{"compound": "Cd4SeS3", "space_group": "P-43m, #215", "method": "PET-OMat-S (machine-learned potential)", "ΔE_mix vs. F-43m CdS and F-43m CdSe [meV per atom]": 4.451}
{"compound": "Cd2SeS", "space_group": "P-4m2, #115", "method": "WC", "remark": "doubtful: it includes the strain energy of another functional's geometry", "ΔE_mix vs. F-43m CdS and F-43m CdSe [meV per atom]": 5.717}